At the hybrid DFT (HSE06) level, the S_Si-Ni_i associate in diamond cubic Si (charge +1, spin 1/2, about C1 symmetry, nucleus: Si with 4 Si at 2.34 to 2.35 Å, 5.23 Å from the atom with the most spin) (remark: the isotropic part lacks core polarization) shows a ²⁹Si Fermi contact term of -19.4 MHz and an anisotropic part b of the silicon-29 hyperfine interaction (where A∥ = a + 2b) of -1.39 MHz. At the r²SCAN on HSE06 geometries level, the Mg_Si-N_C associate in 4H-SiC in P6_3mc, hexagonal (4H polytype, charge 0, spin 1/2, on the hexagonal site of C and the quasi-cubic site of Si, about C1 symmetry, nucleus: Si with 4 C at 1.85 to 1.89 Å, 1.85 Å from the atom with the most spin) (remark: the isotropic part lacks core polarization) shows a ²⁹Si Fermi contact term of 26.3 MHz and an anisotropic part b of the silicon-29 hyperfine interaction (where A∥ = a + 2b) of 0.57 MHz. According to PBEsol on HSE06 geometries, vanadium (V, which isn't a vacancy) on Si's site in Si2N2O in Cmc21 (charge -1, spin 1, about C1 symmetry, nucleus: Si with 1 O at 1.64 Å and 3 N at 1.67 to 1.74 Å, 3.0 Å from the atom with the most spin, mean of 2 alike) (remark: the isotropic part lacks core polarization) has a ²⁹Si Fermi contact term of -17.1 MHz and an anisotropic part b of the silicon-29 hyperfine interaction (where A∥ = a + 2b) of -0.76 MHz. At the hybrid DFT (HSE06) level, Al on Si's site next to Ti on Hf's site in HfSiO4 in I41/amd (charge +1, spin 1, about C1 symmetry, nucleus: Si with 4 O at 1.60 to 1.65 Å, 3.47 Å from the atom with the most spin) (remark: the isotropic part lacks core polarization) shows a ²⁹Si Fermi contact term of 7.36 MHz and an anisotropic part b of the silicon-29 hyperfine interaction (where A∥ = a + 2b) of 0.28 MHz. At the r²SCAN on HSE06 geometries level, the point defect Hg_Si in β-Si3N4 in P6_3/m, hexagonal (charge +1, spin 3/2, about C1 symmetry, nucleus: Si with 4 N at 1.71 to 1.75 Å, 4.2 Å from the atom with the most spin, mean of 2 alike) (remark: the ground state is unsure; the isotropic part lacks core polarization) shows a ²⁹Si Fermi contact term of 7.84 MHz and an anisotropic part b of the silicon-29 hyperfine interaction (where A∥ = a + 2b) of 0.13 MHz. At the PBEsol on HSE06 geometries level, the C_Si-Na_i associate in α-quartz SiO2 (charge 0, spin 1/2, about C1 symmetry, nucleus: Si with 4 O at 1.60 to 1.65 Å, 2.69 Å from the atom with the most spin) (remark: the isotropic part lacks core polarization) shows a ²⁹Si Fermi contact term of -18.4 MHz and an anisotropic part b of the silicon-29 hyperfine interaction (where A∥ = a + 2b) of -1.98 MHz. According to DD-PBE0 on HSE06 geometries, the point defect Zn_i in zinc-blende Si0.5Ge0.5 (an ordered alloy, charge +1, spin 1/2, about Td symmetry, nucleus: Si with 4 Ge at 2.40 Å, 9.91 Å from the atom with the most spin, mean of 12 alike) (remark: the isotropic part lacks core polarization) has a ²⁹Si Fermi contact term of -3.38 MHz and an anisotropic part b of the silicon-29 hyperfine interaction (where A∥ = a + 2b) of -0.40 MHz. According to r²SCAN on HSE06 geometries, the Fe_Ga-Si_Ga associate in wurtzite GaN in P6_3mc, hexagonal (charge +1, spin 5/2, about C1 symmetry, nucleus: Si with 4 N at 1.77 to 1.79 Å, part of the defect, 3.18 Å from the atom with the most spin) (remark: the isotropic part lacks core polarization) has a ²⁹Si Fermi contact term of -2.33 MHz and an anisotropic part b of the silicon-29 hyperfine interaction (where A∥ = a + 2b) of -0.46 MHz. According to PBEsol on HSE06 geometries, the N_O-P_Si associate in ZrSiO4 in I4_1/amd, tetragonal (charge +1, spin 1/2, about Cs symmetry, nucleus: Si with 4 O at 1.62 to 1.63 Å, 3.55 Å from the atom with the most spin, mean of 2 alike) (remark: the isotropic part lacks core polarization) has a ²⁹Si Fermi contact term of 1.12 MHz and an anisotropic part b of the silicon-29 hyperfine interaction (where A∥ = a + 2b) of -0.29 MHz.